Simulation summary

| formula | space group | theory | remark | ΔE_mix vs. P21/m NaH₄AsO₅ and P21/m NaH₄PO₅ [meV/atom] |
|---|---|---|---|---|
| Na₂H₈AsPO₁₀ | Pm | HSE06 | doubtful: it includes the strain energy of another functional's geometry | 0.694 |